compound  space group  theory  result
PtY₂Te  R-3m, rhombohedral  r2SCAN+rVV10  Fermi-level density of states 0.59 per eV per atom
RhLuPo  F-43m, cubic  HSE06  calculated Eg (with SOC) 0.00 eV
GaVNbC  P-6m2, hexagonal  r²SCAN  number of 4p electrons per gallium atom in filled states 2.2; normalized first moment of the occupied Ga 4p projected density of states about EF -3.17 eV; number of 2p electrons per carbon atom in filled states 3.2; normalized first moment of the occupied C 2p projected density of states about EF -4.63 eV
ZnNi₃Ca₄  Pmm2, orthorhombic  r²SCAN  elastic shear modulus 21.8 GPa; Young's modulus (Y) 55.8 GPa; negative ratio of transverse to axial strain 0.28; mass per unit volume 3.65 g/cc; K 42.5 GPa; universal anisotropic index 0.31
Sn₂Ir₂Ca₂B  C2/m, monoclinic  r²SCAN  real part of the dielectric constant at a wavelength of 633 nm 3.7; imaginary part of the dielectric function at 633 nm 14
SnZn₂La₂  P4/mbm, tetragonal  r²SCAN  average Bader volume per La atom 25.2 Å³; average Bader volume per Zn atom 21.7 Å³; average Bader volume per Sn atom 34.3 Å³
UFrI₆  C2, monoclinic  r2SCAN+U shifted to the HSE06 gap  index of refraction at 589 nm along a principal axis tilted 43° from a 1.91; refractive index at 589 nm for light polarized at 32° to b 2.02; n at 589 nm along the indicatrix axis 36° from the crystallographic c axis 2.42
Zn₈Hf₃Sc  P3m1, trigonal  r²SCAN  N(EF) with SOC 0.61 per eV per atom; cohesive energy per atom with spin-orbit coupling (SOC) 3.11 eV/atom
C14H16N2O2S4  P21/c  r2SCAN+rVV10  electron m* (∥ a) 2.4 mₑ; me*[010] 16 mₑ
BiYTe₃  R3m, rhombohedral  r2SCAN+rVV10  mh (∥ ab) 0.65 mₑ; hole effective mass along the c axis 0.55 mₑ
IrNi₄Ti  F-43m, cubic  r²SCAN  titanium 3d density of states at the Fermi energy per eV per titanium atom 0.47; nickel 3d density of states at the Fermi energy per eV per nickel atom 0.65; iridium 5d density of states at the Fermi energy per eV per iridium atom 0.81
Pt₈Ni₂V  C2/m, monoclinic  r²SCAN  V spin moment magnitude (with SOC) 1.24 Bohr magnetons; Ni spin moment magnitude (with SOC) 0.90 Bohr magnetons; Pt spin moment magnitude (with SOC) 0.18 Bohr magnetons; net spin magnetic moment including spin–orbit interaction 1.67 μB per formula unit